With LDA, we obtain for a 2D form of ReWO6 (remark: doubtful) a WF of 6.05 eV. With GGA-PBEsol, we obtain for a 2D form of GeSb2STe3 (uniaxial strain εxx = +1.6%, x ∥ shortest lattice vector) a mean nearest-neighbor separation of 2.871 angstrom, a vertical distance between the top and bottom atoms of 10.37 angstrom, a shortest Ge nearest-neighbour distance of 2.771 angstrom, a first-shell Ge bond distance (max.) of 2.788 angstrom and an in-plane strain perpendicular to the loading direction of -0.394 %. Calculations on Ge8S2Se5Te in Pm (+2% uniaxial strain parallel to [100]) with rev-vdW-DF2 yield an a-axis length of 8.933 angstrom, a b-axis lattice constant of 3.863 angstrom, a length of lattice vector c of 11.02 angstrom, a ρ of 5.100 g/cm3, a mean nearest-neighbor separation of 2.551 angstrom and a shortest Te nearest-neighbour distance of 2.749 angstrom. Calculations on MgCoNi2C in P4/mmm (+1.5% shear strain between [100] and [001]) with LDA yield an electronic density of states at the Fermi level N(EF) of 0.680 states/eV per atom, a ΔE vs. the undeformed cell of 0.610 meV atom⁻¹ and a shearing stress of 1.210 GPa.